Simulation summary

crystal & case & functional & remark & Hf 4f7/2 binding energy shift relative to the substrate peak [eV] \\
\hline
amorphous HfO2 with 6.7 F per nm² & surface Hf atom (bonded to 5 O and F, and to N of the adsorbate; 3.4 Å below the adsorbate-free surface's top heavy atom) beside intact adsorbed SiMe2(NMe2)2, coverage 0.84 per nm² & HSE06 ΔSCF on r²SCAN+rVV10 geometries & its lab check passed, but had no case like this; one small patch, and a learned potential made the glass; the surface is metastable, as it has a lower form; less sure for a transition metal in a compound & 0.46 \\